DFT results

HSE06+D3 predicts that HfS3Se3TiZr (#146) has a V/N of 23 Å³ per atom.

GAM predicts that HfY$_4$C$_3$N$_2$ (No. 8) has a V/N of 15 Å³ per atom.

PBEsol predicts that ordered Cs$_{0.4}$Li$_{0.6}$I (No. 12) has a V/N of 37 Å³ per atom.

HSE06 gives Tl2InWO3F3 (R3) a V/N of 20 Å³ per atom.

HSE06 gives ordered Ta$_{0.25}$Nb$_{0.75}$O$_2$F (No. 25) a V/N of 15 Å³ per atom.

rigid-ion Morse (force field) predicts that ordered Li$_4$Sn$_{0.5}$Ge$_{0.5}$O$_4$ (No. 38) has a V/N of 10 Å³ per atom.

MACE-MPA-0 (machine-learned potential) gives SnGaAu$_2$La (No. 129) a V/N of 23 Å³ per atom.

SevenNet-0 (machine-learned potential) gives ordered HfTi$_2$Si$_{0.5}$Ge$_{0.5}$O$_8$ (No. 71) a V/N of 11 Å³ per atom.

HSE06+D3(BJ) gives hafnium disulfide (HfS$_2$) (No. 12) a V/N of 21 Å³ per atom.

PET-MAD-S 1.6 (machine-learned potential) predicts that Pt$_3$PdLu$_4$Si$_4$ (No. 5) has a V/N of 19 Å³ per atom.

PBEsol predicts that Au2AgIn2 (Pmmn) has a V/N of 21 Å³ per atom.

r²SCAN predicts that copper germanium telluride (Cu$_2$GeTe$_3$) (No. 36) has a V/N of 27 Å³ per atom.